Simulation summary

wurtzite AlN with Ca on 8.33% of the cation sites and Zr on 8.33% of the cation sites, (0001) film at -3% biaxial strain, one quasi-random Al40Ca4Zr4N48 cell, lowest unconstrained path found for polarization reversal in 48 formula units
functional: HSE06 on r2SCAN+rVV10 geometries
remark: not checked against measurements
energy barrier to polarisation reversal, ΔEb: 76.3 meV per formula unit

wurtzite GaN with Be on 25% of the cation sites and Hf on 25% of the cation sites, stress-free, one quasi-random Ga24Be12Hf12N48 cell, uniform polarization reversal through the layered hexagonal structure
functional: HSE06 on r2SCAN+rVV10 geometries
remark: not checked against measurements
energy barrier to polarisation reversal, ΔEb: 218.8 meV per formula unit

Y- and Mo-codoped o-HfO₂ (Pca2₁), Y at 12.5% and Mo at 6.25% of the cation sublattice, stress-free, one quasi-random Hf26Y4Mo2O64 cell, lowest unconstrained path found for polarization reversal in 32 formula units
functional: r2SCAN+rVV10
remark: not checked against measurements; the saddle is unconfirmed; its saddle is one of uniform reversal
energy barrier to polarisation reversal, ΔEb: 29.0 meV per formula unit

cation-deficient wurtzite AlN with 2.08% of cation sites vacant to compensate Zr on 6.25% of cation sites, (0001) film at -1% biaxial strain, one quasi-random Al44Zr3N48 cell, lowest unconstrained path found for polarization reversal in 48 formula units
functional: r²SCAN
remark: not checked against measurements
energy barrier to polarisation reversal, ΔEb: 72.5 meV per formula unit